Computed values

formula	theory	remark	thermodynamic energy threshold E_thr at 0 K [eV]
gas-phase dissociative electron attachment e⁻ + Hf(NMe2)2(OiPr) → Hf(NMe2)2 + OiPr⁻	B2GP-PLYP-D3(BJ)//ωB97X-D3(BJ)	not checked against measurements	3.34
the gas-phase dissociative electron attachment e⁻ + YCl2I → YCl2⁻ + I	ωB97M-V//ωB97X-D3(BJ)	not checked against measurements	2.22
gas-phase dissociative electron attachment e⁻ + GeMe3(OPh) → GeMe3 + OPh⁻	ωB97M-V//ωB97X-D3(BJ)	not checked against measurements	1.17
gas-phase dissociative electron attachment e⁻ + W(SiMe3)F5 → W(SiMe3)F4 + F⁻	r2SCAN-D4//ωB97X-D3(BJ)	not checked against measurements	1.29